Computed values

| compound | symmetry | system | theory | remark | result |
|---|---|---|---|---|---|
| Ba3RaTe4 | Pm-3m | - | HSEsol+SOC | - | bulk modulus B 32 GPa |
| AsCuPd6 | I4/mmm | - | r²SCAN+rVV10 | - | V/N 14.3 Å^3/atom |
| OsRu3Ta12 | I4/mmm | - | PBEsol | - | V/N 16.6 Å^3/atom |
| PtRu | P4/nmm | (110) surface plane, d_slab = 5.7 Å | r2SCAN | - | work function Φ 5.19 eV |
| IrPTe | Pmn21 | (010) surface plane, d_slab = 14.7 Å | HSE06 | doubtful | work function Φ 4.88 eV |
| As2BaCaZn | Cmc21 | (010) surface plane, d_slab = 8.5 Å | mBEEF | doubtful: it includes the strain energy of another functional's geometry | surface energy per unit area 0.64 J m⁻² |
| AgCNO | P21/m | - | HSE06 | - | calculated largest spacing between adjacent energy levels near the Fermi level 4.329 eV; calculated occupied-unoccupied gap 4.329 eV |
| EuI2 | P21/c | (001) surface, 7.7 Å film | HSE06 | - | maximum site-projected spin moment 6.984 Bohr magnetons |
| As4BeSn2Zn | I-42m | neutral tin vacancy (VSn), supercell size: 32 atoms, reference: pure elements | PET-OMAD-S+D3(BJ) (machine-learned potential) | - | E_form 3.64 eV |
| NaAg2InCl6 | R3 | Cd substituting for In, 1 in 4 | LDA | doubtful | total magnetization of the cell 0.000 Bohr magnetons; maximum site-projected spin moment 0.000 Bohr magnetons |
| Co6Pd | R-3m | - | PET-OMat-S (machine-learned potential) | - | bulk modulus B 174 GPa |
| F6MnNaRb2 | I4/mmm | zinc-on-manganese substitution (ZnMn), 1/4 substitution | DD-RSH-CAM | doubtful: the k-points may have missed a band edge, or a crossing of bands | calculated occupied-unoccupied gap 0.456 eV |
| MgScNi4 | F-43m | Mn substituting for Ni, 1 in 16 | HSE06 | - | electronic DOS in a window of about ±0.4 eV centered on the Fermi energy 0.369 states/eV per atom; spin polarization around the Fermi energy -22.14 %; total magnetization of the cell 6.452 Bohr magnetons; maximum site-projected spin moment 3.788 Bohr magnetons |
| TaSn2S2Se4 | P3m1 | neutral Se vacancy (site 2 of 4), 36-atom cell, from the pure elements | rVV10 | - | E_form 1.06 eV |
| Cu4RuY5 | - | (110) slab, ca. 7 Å thick, outermost copper exchanged for silver | optPBE-vdW | - | calculated energy gap 0.00 eV |
| AuInNi4 | F-43m | neutral indium vacancy (VIn), 24 atoms/cell | HSE06 | not the ground state; doubtful | electronic DOS in a window of about ±0.4 eV centered on the Fermi energy 0.646 states/eV per atom |